crystal & symmetry & case & functional & remark & result & experimental value \\
\hline
IrPtNiAl3 intermetallic & P4mm, tetragonal & - & vdW-DF3-opt2 & - & volume per atom 13 Å^3/atom & - \\
GaInZnSeS2Te & P1, triclinic & - & r2SCAN & - & mean clamped-ion dielectric constant 6.548; isotropically averaged refractive index n(λ → ∞) 2.559 & - \\
NaTlTe2 & P-4m2 & on the lattice of NaInTe2 & mTASK & - & theoretical bandgap energy 1.1 eV & - \\
tantalum tungsten molybdenum phosphide (TaWMoP3) & R3, rhombohedral & - & PBEsol & without LO-TO splitting & highest Γ-point phonon frequency 410 cm⁻¹ & - \\
SnHgLi2TeSe3 & Cm, monoclinic & - & AM05 & - & theoretical bandgap energy 0.6 eV & - \\
cadmium indium gallium oxide (Cd2InGa3O8) & R-3m, rhombohedral & - & PET-OMAD-S (machine-learned potential) & - & volume per atom 12 Å^3/atom & - \\
V3Al intermetallic & P4/mmm, tetragonal & - & AM05 & - & average DOS within approximately ±0.2 eV of the Fermi level 0.735 states/eV per atom; Fermi-surface average of vF 2.880 10⁵ m/s & - \\
CsH2N & Cm & +2% biaxial strain in the (100) plane & r2SCAN+D3(BJ) & - & lowest optical-branch frequency at the BZ center (negative for an imaginary mode) 44.84 cm⁻¹; mean clamped-ion dielectric constant 2.733; isotropically averaged refractive index n(λ → ∞) 1.653 & - \\
Sb2InGaS6 & R3, rhombohedral & - & WC & doubtful: the cell and its end members may not have kept one structure & mixing enthalpy with respect to R3c SbInS3 and R3c SbGaS3 4.368 meV atom⁻¹ & - \\
normal spinel Al2MgO4 & - & under biaxial strain of -1.6% in the (111) plane & r2SCAN & - & length of lattice vector a 8.014 Å; mass density 3.673 g/cm^3; ⟨dNN⟩ 1.903 Å; smallest first-neighbour distance of magnesium 1.915 Å; largest Mg–ligand distance in the first coordination shell 1.933 Å; (111) out-of-plane strain 0.802 % & unstrained Al2MgO4 (fcc, Fd-3m): a = 8.08 Å (298 K); unstrained Al2MgO4 (spinel, Fd-3m): density 3.55 g/cm³ (given as specific gravity) \\
PbSi3Ge4 & R3m, rhombohedral & - & PBEsol & - & B0 64 GPa & - \\
Mg2NiCu intermetallic & P4/mmm, tetragonal & - & r2SCAN & - & ρ0λ within the basal plane 8.076 10⁻¹⁶ Ω m²; c-axis resistivity scaling figure of merit (ρ0λ) 8.867 10⁻¹⁶ Ω m² & - \\
L12 NbRu3 & Pm-3m & +1% uniaxial strain along [001] & SCAN+rVV10 & - & volume per atom 14 Å^3/atom & - \\
tungsten copper selenide (WCuSe2) & P6_3mc, hexagonal & - & HSE06 & - & enthalpy of formation -0.1 eV/atom & - \\
Zn3BeSeTe3 & Amm2, orthorhombic & - & r2SCAN+D4 & - & volume per atom 25 Å^3/atom & - \\
ScZrRh2 intermetallic & P4/mmm, tetragonal & - & OFR2 & - & theoretical bandgap energy 0.0 eV & - \\